DFT results

With HSE06, we obtain for the C(B)–O(N) complex in zinc-blende boron nitride (charge +1, spin 1/2, about C3v symmetry, nucleus: B with 1 O at 1.53 Å and 3 N at 1.53 to 1.55 Å, 2.91 Å from the atom with the most spin, mean of 3 alike) a ¹¹B quadrupolar coupling constant C_Q of 1.34 MHz, an EFG asymmetry (V_xx − V_yy)/V_zz of 0.26 and an integrated spin magnetization in the atom's Voronoi volume of 0.001 electrons.